{"compound": "Ag4Pt2GaGe", "space_group": "P-6m2", "method": "PBEsol", "lowest optical phonon at the zone centre (negative if imaginary) [cm⁻¹]": 53.37}
{"compound": "NbVW₂", "space_group": "F4̄3m, cubic", "method": "PET-OMAD-S (machine-learned potential)", "lowest optical phonon at the zone centre (negative if imaginary) [cm⁻¹]": 169.5}
{"compound": "Rb₄OSe", "space_group": "P4/mmm, tetragonal", "method": "PBEsol", "lowest optical phonon at the zone centre (negative if imaginary) [cm⁻¹]": 28.10}
{"compound": "LaRh₂B₂C", "space_group": "I4/mmm, tetragonal", "method": "PBEsol", "lowest optical phonon at the zone centre (negative if imaginary) [cm⁻¹]": 108.5}
{"compound": "B₃AlP₃As", "space_group": "Amm2, orthorhombic", "system": "1.5 GPa", "method": "LDA", "lowest optical phonon at the zone centre (negative if imaginary) [cm⁻¹]": 64.58}
{"compound": "Ba₂CdSeO₆", "space_group": "Fm3̄m, cubic", "method": "MACE-MPA-0+D3(BJ) (machine-learned potential)", "lowest optical phonon at the zone centre (negative if imaginary) [cm⁻¹]": 96.55}
{"compound": "gamma′-Ni3Al", "space_group": "Pm-3m", "method": "HISS", "lowest optical phonon at the zone centre (negative if imaginary) [cm⁻¹]": 221.0}
{"compound": "Hf₂PdIn", "space_group": "P4/mmm, tetragonal", "method": "PBEsol", "lowest optical phonon at the zone centre (negative if imaginary) [cm⁻¹]": 82.68, "resistivity from phonons at 300 K (in the basal plane) [μΩ cm]": 31.02, "resistivity from phonons at 300 K (along c) [μΩ cm]": 23.91, "electron-phonon coupling constant λ": 0.470, "electrons' mean free path at 300 K [nm]": 5.059}
{"compound": "BeHgGeS₄", "space_group": "I4̄, tetragonal", "method": "HSE06", "lowest optical phonon at the zone centre (negative if imaginary) [cm⁻¹]": 60.39}
{"compound": "B2 CoAl", "space_group": "Pm-3m", "system": "+1.2% shear strain between [110] and [001]", "method": "HISS", "lowest optical phonon at the zone centre (negative if imaginary) [cm⁻¹]": 343.8}
{"compound": "BaRhGa", "space_group": "P4/nmm", "system": "on the lattice of SrRhGa", "method": "PBEsol", "lowest optical phonon at the zone centre (negative if imaginary) [cm⁻¹]": 62.89}
{"compound": "Pt₂CuAl", "space_group": "Pmmm, orthorhombic", "method": "MACE-MPA-0 (machine-learned potential)", "lowest optical phonon at the zone centre (negative if imaginary) [cm⁻¹]": 84.04}
{"compound": "Cs₄Au₂BiSb", "space_group": "Amm2, orthorhombic", "method": "PBEsol", "lowest optical phonon at the zone centre (negative if imaginary) [cm⁻¹]": 23.36}
{"compound": "RbMoF6", "space_group": "R-3", "method": "HSE03", "lowest optical phonon at the zone centre (negative if imaginary) [cm⁻¹]": -186.8}
{"compound": "TiIrCoAl", "space_group": "F4̄3m, cubic", "system": "4 GPa", "method": "HSE06", "lowest optical phonon at the zone centre (negative if imaginary) [cm⁻¹]": 196.2}
{"compound": "W₄S₇Se", "space_group": "Cm, monoclinic", "method": "PET-MAD-S 1.6+D3(BJ) (machine-learned potential)", "lowest optical phonon at the zone centre (negative if imaginary) [cm⁻¹]": 22.00}
{"compound": "Sn₃Ge₅", "space_group": "Cm, monoclinic", "system": "+2% isotropic strain within the (001) plane", "method": "MACE-MPA-0 (machine-learned potential)", "lowest optical phonon at the zone centre (negative if imaginary) [cm⁻¹]": 46.57}
{"compound": "YGa", "space_group": "Cmcm, orthorhombic", "method": "HSE06", "lowest optical phonon at the zone centre (negative if imaginary) [cm⁻¹]": 96.77}
{"compound": "beta-tin", "space_group": "I4₁/amd, tetragonal", "system": "+0.8% isotropic strain within the (100) plane", "method": "PBEsol", "lowest optical phonon at the zone centre (negative if imaginary) [cm⁻¹]": 44.11}
{"compound": "Be₂CuScTe₄", "space_group": "I4̄2m, tetragonal", "method": "PET-OMat-S (machine-learned potential)", "lowest optical phonon at the zone centre (negative if imaginary) [cm⁻¹]": 63.57}
{"compound": "VP4", "space_group": "C2/c", "system": "-1.6% biaxial strain in the (100) plane", "method": "PET-OMat-S (machine-learned potential)", "lowest optical phonon at the zone centre (negative if imaginary) [cm⁻¹]": 152.9}
{"compound": "chalcopyrite CuAlS2", "space_group": "I-42d", "system": "+3% biaxial strain in the (110) plane", "method": "HISS", "lowest optical phonon at the zone centre (negative if imaginary) [cm⁻¹]": 76.63}
{"compound": "Na2CaSiSe4", "space_group": "I-42m", "method": "r2SCAN", "lowest optical phonon at the zone centre (negative if imaginary) [cm⁻¹]": 62.57, "mean electronic relative permittivity": 5.061, "long-wavelength refractive index (mean over directions)": 2.250, "birefringence (extraordinary less ordinary index)": 0.061}
{"compound": "H", "space_group": "Pa-3", "system": "at 1 GPa", "method": "PET-OMAD-S+D3(BJ) (machine-learned potential)", "lowest optical phonon at the zone centre (negative if imaginary) [cm⁻¹]": -278.1}